Calculated properties

rock-salt RbI (space group Fm-3m), at 4.5 GPa by r2SCAN → calculated band gap Eg 4.80 eV [measured: RbI (rocksalt, Fm-3m) at ambient pressure: band gap = 6.1 eV]
Cd8S5Se3 (space group Pm) by LDA → calculated band gap Eg 0.69 eV